Calculated properties

compound  space group  system  functional  remark  result  measured
O2PbZn  Pbca  temperature: 300  Boltzmann equation in PET-MAD, on a structure that the potential relaxed and DFT didn't  -  directionally averaged lattice contribution to the thermal conductivity at 300 K (MLFF + BTE) 0.91 W/m-K; isotropic average of κ_l at 300 K in the absence of isotopic disorder (MLFF-based Boltzmann transport calculation) 0.92 W/m-K; MLIP-predicted mean relative line width of the phonon modes at 300 K from the Peierls-Boltzmann equation 5.30 %; fractional four-phonon scattering rate Γ_4/Γ_tot of heat-carrying phonons at 300 K from the Boltzmann transport equation (BTE) using an ML interatomic potential 14.5 %; mean free path above which phonons carry half of the heat at 300 K (Boltzmann transport, machine-learned potential) 12.9 nm  -
La2SnTe(110)  P4/mmm  -  r²SCAN  -  work function 3.48 eV  -
Se6Si2SnZr  P312  -  r2SCAN+rVV10  -  modulus of rigidity 15 GPa; modulus of elasticity in tension 37 GPa  -
LiGa2Al4SnAs7  P3m1  -  HSE06  -  computed bandgap energy 1.35 eV  -
AlV3O6F2  Pmmn  -  r2SCAN+U  the magnetic order is undecided  largest atomic magnetic moment 1.44 μB; J_s 0.39 T; ferromagnetic stabilization energy relative to the lowest competing magnetic order 0.0 meV per magnetic atom  -
MgS3Te  R3c  -  r2SCAN+rVV10, for one domain at 0 K  -  absolute c-axis piezoelectric strain coefficient d_33 50.3 pC/N  -
vaterite BLuO3  C2/c  -  PBE0  -  electronic part of the relative permittivity (ε_el) 3.24; min. optical phonon freq. (Γ point) 79 1/cm; highest Γ-point phonon frequency including LO–TO splitting 1240 1/cm  -
BaSe4Ta2  Pbcm  temperature: 600, bands: hse06, carriers: holes, doping: 19  phonons at Γ and the response to a field (r2SCAN)  -  static permittivity entered in the AMSET transport calculation 15.0; effective polar-mode energy E_po 14 meV  -
B2Ir3La  P6/mmm  -  HSE06  -  computed bandgap energy 0.00 eV  band gap 0 eV (CaCu5 type (hP6), a metal, no gap)
IMoS  F-43m  temperature: 300  derived from AMSET without the carriers' screening of phonons (r2SCAN's bands fitted to HSE06's, with spin-orbit coupling), and from the phonons' Boltzmann equation (r2SCAN)  -  peak n-type ZT at 900 K with the lattice thermal conductivity scaled from 300 K 1.16  -
GeIr2Te3  P21  temperature: 300  Boltzmann equation in PET-MAD, on a structure that the potential relaxed and DFT didn't  without scattering by electrons  directionally averaged lattice contribution to the thermal conductivity at 300 K (MLFF + BTE) 14.19 W/m-K; lattice contribution to the thermal conductivity at 300 K, maximum over all directions (Boltzmann transport, machine-learnt potential) 15.10 W/m-K; phonon thermal conductivity κ_ph in the direction where it is lowest, from the Boltzmann equation with an ML potential at 300 K 13.23 W/m-K; ratio of largest to smallest principal lattice thermal conductivity at 300 K from the phonon Boltzmann equation with a machine-learnt potential 1.14; isotropic average of κ_l at 300 K in the absence of isotopic disorder (MLFF-based Boltzmann transport calculation) 14.70 W/m-K; lattice thermal conductivity κ_a at 300 K (Boltzmann transport, ML potential) 14.44 W/m-K  -
Mg3CdSb8  P1  -  r2SCAN+rVV10  -  formation energy -0.14 eV atom⁻¹  -
SeTe  P3221  -  at 0 K, r2SCAN+D4  -  largest clamped electro-optic coefficient 10.81 pm/V; largest n³r at constant strain 530.5 pm/V; clamped (n³r/ε)_max with ε along the field 32.62 pm/V  -
KSbSn  P63mc  temperature: 600, carriers: electrons, doping: 19  AMSET, without screening, in r2SCAN with spin-orbit coupling  -  AMSET electron drift mobility at T = 600 K 94 cm² V⁻¹ s⁻¹; AMSET-predicted Seebeck coefficient α at 600 K for 10¹⁹ cm⁻³ electron doping -381 uV/K; AMSET-calculated power factor (PF) at 600 K, maximised over electron concentration 41.4 μW/(cm K²)  -
As2C2Th3Y  R3m  -  the bands' velocities (r2SCAN, with PBEsol's spin-orbit correction)  -  unscreened free-carrier plasma energy (r2SCAN meta-GGA, any SOC correction included) 2.51 eV  -
Zn2BeSe2Br2  P-421m  -  HSE06  -  total magnetic moment per atom 0.00 μB/atom  -